Compound	Symmetry	System	Theory	Ionization potential [eV]
Ba4Sn3O10(100) surface	#64	top layer half a layer of O, then 2 O and Ba4Sn3O4, from the bulk band edges	HSE06 hybrid DFT	7.0
Te3SeO8(101) surface	#2	top layer O, then O, Se, O, Te (out of Te2O), TeO (out of Te2O), 2 O, O, O and Te, from the bulk band edges	HSE06 hybrid DFT	7.0